DFT results

LAK on r2SCAN geometries predicts that a Zn atom (bonded to 4 O; 2.69 Å from the defect) at interstitial H (charge +1; as a hydroxyl; nearest metals Ga at 2.3 Å, In at 2.6 Å, Ga at 2.6 Å, Zn at 2.7 Å and Ga at 2.9 Å) in amorphous InGaZnO4 (remark: such values missed their lab check; a learned potential made the glass; the sign means little, as η is near 1) has a ⁶⁷Zn C_Q of 21.3 MHz.